First-principles data

Cu2SnTe3 (Imm2) by r2SCAN+rVV10 => plasmonic FOM (−Re ε/Im ε) at 800 nm 0.00